First-principles data

At the DFT-PBE level, KSrAu2Al2 in #8 shows a mean distance from the Sr site to its 16 nearest neighbours of 3.570 Å.